Calculated properties

| crystal | symmetry | theory | result |
|---|---|---|---|
| CaSiCl6 | #225 | PET-MAD-S 1.6 (machine-learned potential) | lowest optical phonon at the zone centre (negative if imaginary) -75.18 cm⁻¹ |
| MnTiCl6 | #148 | HSE06 hybrid DFT | theoretical band gap 2.6 eV |